DFT results

Compound  Space group  System  Functional  Remark  Result
amorphous indium zinc oxide with an atomic In:Zn ratio of 1:5  -  O atom (bonded to 4 Zn; 2.77 Å from the defect) at interstitial H (charge -1; as H on metal; nearest metals Zn at 1.7 Å, In at 1.9 Å, In at 2.8 Å, Zn at 2.8 Å and Zn at 2.9 Å)  DFT-r2SCAN  such values missed their lab check; a learned potential made the glass; usually not the lowest form at this charge  ¹⁷O quadrupolar coupling constant C_Q 1.97 MHz; EFG tensor asymmetry 0.53
Ge dangling bond backed by two Si and one Ge near the interface of SiO2 on relaxed Si0.25Ge0.75(001)  -  1.4 Å into the Si0.25Ge0.75 from interface 1, total charge 0, reaction: Ge• + HCl → Ge-Cl + H  HSE06 + transition-state theory with a kT/h prefactor  one path at one site in one model; the released atom ends up bonded, not free; not checked against measurements  log10 of the ZPE-corrected forward rate constant in s⁻¹ at 125 °C 3.4; log10 of the ZPE-corrected forward rate constant in s⁻¹ at 400 °C 7.5; base-10 logarithm of the reverse rate constant (s⁻¹) including zero-point energy at 125 °C 0.8; base-10 logarithm of the reverse rate constant (s⁻¹) including zero-point energy at 400 °C 6.0
cubic scandium oxide  -  F–Al complex (F(O)–Al(Sc)), charge -1, on the Sc site with 6 O at 2.12 Å, atom: Sc with 5 O at 2.06 to 2.31 Å and 1 F at 2.19 Å, 2.2 Å from the defect  HSE06 ΔSCF on r2SCAN geometries  such values missed their lab check, which had only other elements  Sc 2p core-level shift relative to the same site in the perfect crystal -2.50 eV; Sc 2p binding energy minus its site-averaged value in the defect-free lattice -2.53 eV
amorphous gallium zinc oxide with an atomic Ga:Zn ratio of 5:1  -  O atom (bonded to 2 Ga and 1 Zn; 1.62 Å from the defect) at interstitial H (charge +1; as a hydroxyl; nearest metals Ga at 2.4 Å, Ga at 2.4 Å, Ga at 2.6 Å, Zn at 2.7 Å and Zn at 3.1 Å)  DFT-r2SCAN  such values missed their lab check; a learned potential made the glass  ¹⁷O quadrupolar coupling constant C_Q 3.46 MHz; EFG tensor asymmetry 0.61
Ba:ZrO2 in the antipolar Pbca phase, 6.25 cation% Ba, with compensating V_O on 3.12% of O sites  -  epitaxially strained to the (001) plane of the polar phase at -2% biaxial strain, in its own lowest-energy orientation, single Zr30Ba2O62 SQS  DFT-PBEsol  not checked against measurements  theoretical electronic band gap (counting any defect levels) 3.7 eV
free sheet of graphene  -  recoil ejection of C from the surface, outermost carbon atom, bonded to 3 C neighbors in the surface, launched outward along the normal with 21.82 eV, 3.91 nm² surface cell at 0 K, one trajectory  r2SCAN molecular dynamics  -  restoring force on the carbon atom at t = 2.92 fs 7.88 eV/Å; restoring force on the carbon atom at t = 6.14 fs 10.56 eV/Å; restoring force on the carbon atom at t = 9.32 fs 9.16 eV/Å; restoring force on the carbon atom at t = 14.07 fs 6.81 eV/Å; restoring force on the carbon atom at t = 20.46 fs 2.97 eV/Å; restoring force on the carbon atom at t = 27.24 fs 1.55 eV/Å
boron nitride  F-43m  Mg–Mg complex (Mg(B)–Mg(B)), charge 0, spin 1, about C2v symmetry, nucleus: Mg with 4 N at 1.81 to 1.86 Å, part of the defect, 1.86 Å from the atom with the most spin, mean of 2 alike  PBEsol on HSE06 geometries  probably depends on the cell's size; a mean over unlike nuclei or directions  ²⁵Mg quadrupolar coupling constant CQ 11.9 MHz; net unpaired spin inside the atomic Voronoi polyhedron 0.026 electrons
tantalum diboride  P6/mmm  vacancy-assisted Hf migration, substituting for Ta, as a complex with a vacant Ta site  DFT-r2SCAN  not checked against measurements; the ideal crystal is unstable in this method  vacancy–solute binding energy, positive for attraction 0.01 eV
2H-phase MoTe2 (P63/mmc) with 2.08% I-for-Te substitution (dopant concentration 5.4×10²⁰ cm⁻³)  -  layered bulk crystal, periodic neutral dopants, pristine r2SCAN+rVV10 cell, no SOC  TASK on r2SCAN+rVV10 geometries  the same calculation in HSE06 missed its lab check  BM shift (undoped host, RBA, same electron density n) 0.075 eV; m*_opt (undoped host, rigid bands, same electron concentration) 0.726 m_0; unscreened Drude plasma frequency of the pure host with equivalent rigid-band electron doping 1.01 eV
(001) surface of monoclinic WO3, bare at first, then loaded with 0.9 HCl per nm²  -  lateral cell area of 1.08 nm²  rev-vdW-DF2//r2SCAN+rVV10  -  shift of the vacuum level from the unmodified surface, relative to the potential deep in the slab 0.17 eV
amorphous Al3O3N  -  reaction Al-O + HBr → Al-Br + H-O of one molecule with one Al-O bond, at one 1.95 Å bond picked for a low transition state, with the attacked Al bonded to 4 O and 1 N, and the leaving O to 3 Al at angles of 109° and 138° to the bond  r2SCAN on r2SCAN+rVV10 geometries  the same calculation in r2SCAN+rVV10 missed its lab check on reaction energies; a learned potential made the glass; other bonds change too; the search is unsure in glasses with a metal; the molecule falls apart with no barrier  reaction energy ΔE referenced to the isolated molecule and the bare glass, negative if favorable 1.69 eV
baddeleyite-type hafnium oxide  -  La–F complex (La(Hf)–F(O)), charge -2, on the O site with 3 Hf at 2.04 to 2.14 Å, atom: F with 3 Hf at 2.07 to 2.74 Å, 2 O at 2.29 to 2.44 Å and 1 La at 2.42 Å, part of the defect  r2SCAN ΔSCF  such values missed their lab check, which had only other elements  F 1s binding energy minus that of fluorine substituting for oxygen in charge state +1 -1.68 eV; F 1s initial-state CLS vs. F_O (q = +1) -1.27 eV; final-state screening term in ΔEB(F 1s) relative to F_O(q = +1) -0.41 eV
hydrolysis of the Ta–O bond in the Ta2O5 cluster model TaO(OH)2-OTaO(OH)2 by H2O in aqueous solution  -  etchant at 1 mol/L, no additional explicit waters, hydrolysis path  ωB97M-V/SMD//B3LYP-D4  this method missed its lab check; the metal has fewer neighbors than in many solids, so may react far more easily than its film; the metal may hold too few waters; ωB97M-V's barriers on metals are below measured ones; forms with a further bridge, which can be much lower, were left out  Gibbs energy of activation at 25 °C taken as the largest increase from the reactants or any preceding minimum 47.3 kJ/mol; lg(k/s⁻¹) per bond from Eyring theory in pure H2O at 25 °C 4.5
surface reaction SiHCl3_ad → SiCl3_ad + H_ad on Si-terminated NiSi2(111) in the presence of 15.6 coadsorbed Ni per nm²  -  simulation cell of 1.15 nm² in the surface plane  optB88-vdW//rev-vdW-DF2  the same calculation in rev-vdW-DF2 missed its lab check on clean surfaces' barriers; only an estimate, as no saddle converged; a reactant or product has no intact minimum  reverse activation barrier from the separately adsorbed products 0.07 eV; transition-state energy referenced to the vapour-phase reactant -1.55 eV; transition-state energy relative to that on the clean surface, both referenced to the gas phase -1.60 eV
anatase-phase TiO2 (space group I41/amd) with 3.12% of the Ti atoms replaced by Ce (9.1×10²⁰ cm⁻³)  -  periodically repeated neutral dopants, lattice constants fixed at the undoped r2SCAN values, no SOC  DFT-r2SCAN  not checked against measurements  conduction band velocity normalized to the undoped band's at the level one electron per dopant would reach (corrected for the dopant array's band folding) 0.79; conduction-band spectral weight after unfolding, at the energy one electron per impurity atom would reach 74 %; Ce character of the conduction band at the Fermi level corresponding to one electron per dopant 19 %; host CB weight on the substitution site before doping (at EF for one electron per dopant) 3.0 %
free-standing (001) slab of monoclinic (P21/c) ZrO2 with 6 cation layers  -  2×1 lateral cell (54 Å²), no adsorbates, 2 substitutional La at Zr sites and 1 V_O, dopants in the subsurface cation layer  PBEsol on r2SCAN+rVV10 geometries  the same calculation in r2SCAN+rVV10 missed its lab check; includes a lasting rearrangement of the host; the doped film is only metastable with the dopants in the middle  E_seg(La) relative to mid-slab sites (negative if the segregated site is preferred) -0.614 eV per La